First-principles data

CoSi (cobalt monosilicide) (P2_1/c); WC; density of states N(E) averaged over approximately EF ± 0.2 eV 0.164 states/eV per atom
Ag1 Al7 (R-3m); r²SCAN+D3(BJ)-ATM; density of states N(E) averaged over approximately EF ± 0.2 eV 0.342 states/eV per atom
Ag2 Pt3, thin film exposing the (0001) face, ~12 Å thick, outermost Pt replaced by Ni; PBEsol+SOC; density of states N(E) averaged over approximately EF ± 0.2 eV 1.546 states/eV per atom; highest spin magnetic moment among all atomic sites 0.581 μB; maximum magnitude of the site-projected orbital moment 0.083 μB
(101)-oriented Mo4 Nb5 surface (I4/mmm), 12.1 Å thick layer; BEEF-vdW; density of states N(E) averaged over approximately EF ± 0.2 eV 0.916 states/eV per atom
(100)-oriented In1 La2 Ni2 surface (P4/mbm), 3.8 Å thick layer; DFT (r2SCAN); density of states N(E) averaged over approximately EF ± 0.2 eV 0.664 states/eV per atom
(110)-oriented Co3 Fe5 Ni1 Pt1 surface (P4mm), 7.7 Å thick layer; DFT (PBEsol); density of states N(E) averaged over approximately EF ± 0.2 eV 0.868 states/eV per atom; spin polarization near EF -52.45 %; highest spin magnetic moment among all atomic sites 3.020 μB
C1 Nb1 Ta1 (P3m1); optB86b-vdW; density of states N(E) averaged over approximately EF ± 0.2 eV 0.292 states/eV per atom
CoNi2Zn (I4/mmm), (100) surface, 3.5 Å film; DFT (r2SCAN); density of states N(E) averaged over approximately EF ± 0.2 eV 1.058 states/eV per atom; spin polarization near EF -67.53 %; highest spin magnetic moment among all atomic sites 2.023 μB
(0001)-oriented In2 Pd4 Ti3 surface (P-3m1), 8.5 Å thick layer; DFT (PBEsol); density of states N(E) averaged over approximately EF ± 0.2 eV 0.849 states/eV per atom
(010)-oriented Ca1 Ga2 Pt1 surface (Cmcm), 10.1 Å thick layer; WC; density of states N(E) averaged over approximately EF ± 0.2 eV 0.483 states/eV per atom
BaCaIrGa (R3m); DFT (LDA); density of states N(E) averaged over approximately EF ± 0.2 eV 0.661 states/eV per atom; ⟨vF⟩ 3.083 10⁵ m/s
Si1 Ta1 W1 (Ima2); DFT (PBEsol); density of states N(E) averaged over approximately EF ± 0.2 eV 0.722 states/eV per atom
(100)-oriented Ag1 La2 Sn2 surface (P4/mbm), 15.2 Å thick layer; DFT (r2SCAN); density of states N(E) averaged over approximately EF ± 0.2 eV 0.646 states/eV per atom
ZrGaSe (P4/nmm), (100) surface, 9.1 Å film; DFT (LDA); density of states N(E) averaged over approximately EF ± 0.2 eV 0.676 states/eV per atom
(010)-oriented Ga5 Rh6 Sc1 surface (Cmmm), 12.8 Å thick layer; r²SCAN+SOC; density of states N(E) averaged over approximately EF ± 0.2 eV 0.369 states/eV per atom
Ni1 Rh3 (Pmmm); DFT (PBEsol); density of states N(E) averaged over approximately EF ± 0.2 eV 1.553 states/eV per atom; ⟨vF⟩ 2.817 10⁵ m/s; polycrystalline shear modulus in the Voigt-Reuss-Hill approximation 142.7 GPa; aggregate Young's modulus Y (VRH) 365.7 GPa; isotropic Poisson ratio (VRH) 0.282; speed of sound (longitudinal, polycrystalline) 6.277 km s⁻¹
BaFeRhAs2 (I-4m2), (100) surface, 7.9 Å film; r²SCAN+rVV10; density of states N(E) averaged over approximately EF ± 0.2 eV 0.475 states/eV per atom; spin polarization near EF 35.13 %; highest spin magnetic moment among all atomic sites 2.644 μB
(110)-oriented Ge1 Pd2 Si1 surface (P4mm), 14.5 Å thick layer; hybrid DFT (HSE06); density of states N(E) averaged over approximately EF ± 0.2 eV 0.189 states/eV per atom
PtAuSn4 (P4/mmm), (101) surface, 11.4 Å film; DFT (PBEsol) (remark: doubtful); density of states N(E) averaged over approximately EF ± 0.2 eV 0.466 states/eV per atom
LaCu2SnSb (P4/nmm), (110) surface, 6.6 Å film; r²SCAN+SOC; density of states N(E) averaged over approximately EF ± 0.2 eV 0.338 states/eV per atom
(100)-oriented Ir1 Nb1 surface (Pmma), 6.8 Å thick layer; rev-vdW-DF2; density of states N(E) averaged over approximately EF ± 0.2 eV 1.148 states/eV per atom
Hf3PtAl3Ge2 (P-62m), (10-10) surface, 5.9 Å film; r²SCAN+SOC; density of states N(E) averaged over approximately EF ± 0.2 eV 0.551 states/eV per atom
Mg4Sc3Ag (P4/mmm), (110) surface, 7.4 Å film; HISS; density of states N(E) averaged over approximately EF ± 0.2 eV 0.797 states/eV per atom
Nb2 Se1 (P4/nmm), atomically thin sheet, 3 ML; r²SCAN+D3(BJ); density of states N(E) averaged over approximately EF ± 0.2 eV 0.578 states/eV per atom